DFT results

When hydrogen interstitial (H_i) in a-In-Al-Zn-O with In:Al:Zn = 3:1:2 (N = 154 atoms, sample 5) is calculated with r2SCAN + transition-state theory (remark: a learned potential made the glass; the activation energy is too high, to judge by measurements on In-Ga-Zn oxides), the log10 of the defect's diffusivity in cm²/s (charge +1, at 100 °C) is -18.1, the log10 of the defect's diffusivity in cm²/s (charge +1, at 200 °C) is -14.6, the log10 of the defect's diffusivity in cm²/s (charge +1, at 300 °C) is -12.4 and the log10 of the defect's diffusivity in cm²/s (charge +1, at 400 °C) is -10.9.

We ran HSE06 (relaxed in HSE06) + transition-state theory with r2SCAN prefactors on H_i in a-InGaZnO4 (quench rate 3 K/ps) (sample-averaged) (remark: a learned potential made the glass; the activation energy is too high, to judge by measurements) and found that its log10 of the defect's diffusivity in cm²/s (charge +1, at 100 °C) is -17.4 and its log10 of the defect's diffusivity in cm²/s (charge +1, at 200 °C) is -14.0.